compound  symmetry  functional  result
IrO7Y3  No. 11  r2SCAN  electron density of states mass 9.1 m_e; effective density of conduction states at 300 K 6.9e+20 per cm³; distance to the next conduction band of its spin 0.00 eV; hole mass 4.8 m_e; hole density of states mass 7.6 m_e; effective density of valence states at 300 K 5.2e+20 per cm³
Fr3LaF6  C2/m  r2SCAN  electron density of states mass 0.44 m_e; effective density of conduction states at 300 K 7.3e+18 per cm³; distance to the next conduction band 1.36 eV; hole mass 2.9 m_e; hole density of states mass 4.1 m_e; effective density of valence states at 300 K 2.1e+20 per cm³
Mg2SSe  No. 156  r2SCAN  electron density of states mass 0.26 m_e; effective density of conduction states at 300 K 3.2e+18 per cm³; distance to the next conduction band 1.30 eV; hole mass 1.8 m_e; hole density of states mass 3.6 m_e; effective density of valence states at 300 K 1.7e+20 per cm³
P3PrSi  No. 33  r2SCAN  electron density of states mass 1.2 m_e; effective density of conduction states at 300 K 3.1e+19 per cm³; distance to the next conduction band 0.00 eV; hole mass 0.62 m_e; hole density of states mass 1.3 m_e; effective density of valence states at 300 K 3.9e+19 per cm³
C26H24N2O6  No. 2  r2SCAN+rVV10  electron density of states mass 5.1 m_e; effective density of conduction states at 300 K 2.9e+20 per cm³; distance to the next conduction band 0.23 eV; hole density of states mass 16 m_e; effective density of valence states at 300 K 1.6e+21 per cm³; distance to the next valence band 0.55 eV
Li3GaF6  Pna21  r2SCAN  electron density of states mass 0.75 m_e; effective density of conduction states at 300 K 1.6e+19 per cm³; distance to the next conduction band 0.90 eV; hole mass 11 m_e; hole density of states mass 9.5 m_e; effective density of valence states at 300 K 7.3e+20 per cm³
GeHfO5Pb  No. 15  r2SCAN  electron density of states mass 3.5 m_e; effective density of conduction states at 300 K 1.7e+20 per cm³; distance to the next conduction band 0.59 eV; hole mass 1.1 m_e; hole density of states mass 1.2 m_e; effective density of valence states at 300 K 3.4e+19 per cm³
Ca7Mn6O24SrTi2  No. 38  r2SCAN+U  electron density of states mass 0.98 m_e; effective density of conduction states at 300 K 2.5e+19 per cm³; distance to the next conduction band of its spin 0.06 eV; hole mass 1.8 m_e; hole density of states mass 3.6 m_e; effective density of valence states at 300 K 1.7e+20 per cm³
K2PdP2  Cmcm  r2SCAN+rVV10  electron density of states mass 5.0 m_e; effective density of conduction states at 300 K 2.8e+20 per cm³; distance to the next conduction band 0.00 eV; hole mass 0.75 m_e; hole density of states mass 4.7 m_e; effective density of valence states at 300 K 2.6e+20 per cm³
SnSr2Te4  No. 40  r2SCAN+rVV10  electron density of states mass 0.32 m_e; effective density of conduction states at 300 K 4.6e+18 per cm³; distance to the next conduction band 0.71 eV; hole mass 1.1 m_e; hole density of states mass 2.7 m_e; effective density of valence states at 300 K 1.1e+20 per cm³
FrBH4  F-43m  r2SCAN  electron density of states mass 1.8 m_e; effective density of conduction states at 300 K 6e+19 per cm³; distance to the next conduction band 1.24 eV; hole mass 2.8 m_e; hole density of states mass 14 m_e; effective density of valence states at 300 K 1.3e+21 per cm³
BaSe2  I4/mmm  r2SCAN+rVV10  electron density of states mass 1.5 m_e; effective density of conduction states at 300 K 4.4e+19 per cm³; distance to the next conduction band 0.27 eV; hole mass 0.91 m_e; hole density of states mass 3.1 m_e; effective density of valence states at 300 K 1.4e+20 per cm³
LuCl3  R-3  r2SCAN+rVV10  electron density of states mass 6.1 m_e; effective density of conduction states at 300 K 3.8e+20 per cm³; distance to the next conduction band 0.05 eV; hole mass 1.7 m_e; hole density of states mass 2.5 m_e; effective density of valence states at 300 K 9.9e+19 per cm³
Cs2RbMnCl6  I4/mmm  r2SCAN+U+rVV10  electron density of states mass 1.9 m_e; effective density of conduction states at 300 K 6.6e+19 per cm³; distance to the conduction bottom of the other spin 2.57 eV; hole mass 1.8 m_e; hole density of states mass 4.2 m_e; effective density of valence states at 300 K 2.2e+20 per cm³
GdYH2Br4  P-6m2  r2SCAN+rVV10  electron density of states mass 26 m_e; effective density of conduction states at 300 K 3.4e+21 per cm³; distance to the next conduction band of its spin 0.00 eV; hole mass 1.4 m_e; hole density of states mass 1.7 m_e; effective density of valence states at 300 K 5.7e+19 per cm³
C15H14N2O6  No. 2  r2SCAN+rVV10  electron density of states mass 9.1 m_e; effective density of conduction states at 300 K 6.9e+20 per cm³; distance to the next conduction band 0.09 eV; hole mass 8.4 m_e; hole density of states mass 6.5 m_e; effective density of valence states at 300 K 4.1e+20 per cm³
VO2  C2/m  r2SCAN+U  electron density of states mass 4.4 m_e; effective density of conduction states at 300 K 2.3e+20 per cm³; distance to the next conduction band of its spin 0.05 eV; distance to the conduction bottom of the other spin 0.82 eV; hole mass 3.5 m_e; hole density of states mass 2.6 m_e
MgMn2O4  No. 9  r2SCAN+U  electron density of states mass 2.5 m_e; effective density of conduction states at 300 K 1e+20 per cm³; distance to the next conduction band of its spin 0.00 eV; hole mass 3.2 m_e; hole density of states mass 4.5 m_e; effective density of valence states at 300 K 2.4e+20 per cm³
MnAl2I8  C2/m  r2SCAN+U+rVV10  electron density of states mass 1.2 m_e; effective density of conduction states at 300 K 3.3e+19 per cm³; distance to the next conduction band of its spin 0.18 eV; hole mass 3.7 m_e; hole density of states mass 4.1 m_e; effective density of valence states at 300 K 2e+20 per cm³
NaOsTeO6  P312  r2SCAN  electron density of states mass 4.8 m_e; effective density of conduction states at 300 K 2.7e+20 per cm³; distance to the next conduction band of its spin 0.42 eV; hole mass 3.7 m_e; hole density of states mass 8.2 m_e; effective density of valence states at 300 K 5.9e+20 per cm³
GaO12P2STa  No. 9  r2SCAN  electron density of states mass 4.8 m_e; effective density of conduction states at 300 K 2.7e+20 per cm³; distance to the next conduction band 0.07 eV; hole mass 5.4 m_e; hole density of states mass 7.8 m_e; effective density of valence states at 300 K 5.4e+20 per cm³
Ba3InSb3  No. 64  r2SCAN+rVV10  electron density of states mass 0.47 m_e; effective density of conduction states at 300 K 8.2e+18 per cm³; distance to the next conduction band 0.28 eV; hole mass 0.52 m_e; hole density of states mass 0.63 m_e; effective density of valence states at 300 K 1.3e+19 per cm³
Cl7Mg2Tl3  No. 65  r2SCAN+rVV10  electron density of states mass 1.2 m_e; effective density of conduction states at 300 K 3.4e+19 per cm³; distance to the next conduction band 0.06 eV; hole mass 1.3 m_e; hole density of states mass 1.3 m_e; effective density of valence states at 300 K 3.6e+19 per cm³
K4Cm2(CO3)3F4  C2  r2SCAN  electron density of states mass 37 m_e; effective density of conduction states at 300 K 5.6e+21 per cm³; distance to the next conduction band of its spin 0.01 eV; hole mass 8.7 m_e; hole density of states mass 11 m_e; effective density of valence states at 300 K 9e+20 per cm³
langasite-type Fe3O14Si2Sr3Ta  -  r2SCAN+U  electron density of states mass 5.8 m_e; effective density of conduction states at 300 K 3.5e+20 per cm³; distance to the next conduction band of its spin 0.00 eV; distance to the conduction bottom of the other spin 0.11 eV; hole mass 5.4 m_e; hole density of states mass 2.8 m_e
Mn3O6Te  No. 148  r2SCAN+U  electron density of states mass 0.39 m_e; effective density of conduction states at 300 K 6.1e+18 per cm³; distance to the next conduction band of its spin 0.99 eV; hole mass 6.0 m_e; hole density of states mass 5.1 m_e; effective density of valence states at 300 K 2.8e+20 per cm³
Ba2CdO6W  No. 12  r2SCAN  electron density of states mass 3.3 m_e; effective density of conduction states at 300 K 1.5e+20 per cm³; distance to the next conduction band 0.43 eV; hole mass 0.94 m_e; hole density of states mass 7.5 m_e; effective density of valence states at 300 K 5.2e+20 per cm³
CrO13Pb4Sb3  No. 160  r2SCAN+U  electron density of states mass 0.31 m_e; effective density of conduction states at 300 K 4.3e+18 per cm³; distance to the next conduction band of its spin 1.43 eV; hole mass 3.6 m_e; hole density of states mass 5.3 m_e; effective density of valence states at 300 K 3e+20 per cm³
Cu2GdO2ScSe2  No. 99  r2SCAN  electron density of states mass 1.9 m_e; effective density of conduction states at 300 K 6.8e+19 per cm³; distance to the next conduction band of its spin 0.24 eV; hole mass 0.81 m_e; hole density of states mass 2.8 m_e; effective density of valence states at 300 K 1.2e+20 per cm³
Cs2LiGdCl6  Fm-3m  r2SCAN+rVV10  electron density of states mass 29 m_e; effective density of conduction states at 300 K 3.8e+21 per cm³; distance to the next conduction band of its spin 0.06 eV; distance to the conduction bottom of the other spin 0.96 eV; hole mass 2.2 m_e; hole density of states mass 8.0 m_e
CuP2  No. 14  r2SCAN  electron density of states mass 1.5 m_e; effective density of conduction states at 300 K 4.7e+19 per cm³; distance to the next conduction band 0.13 eV; hole mass 0.56 m_e; hole density of states mass 2.1 m_e; effective density of valence states at 300 K 7.4e+19 per cm³
TlHSeO3  P-1  r2SCAN  electron density of states mass 1.1 m_e; effective density of conduction states at 300 K 2.9e+19 per cm³; distance to the next conduction band 0.53 eV; hole mass 1.8 m_e; hole density of states mass 2.5 m_e; effective density of valence states at 300 K 9.8e+19 per cm³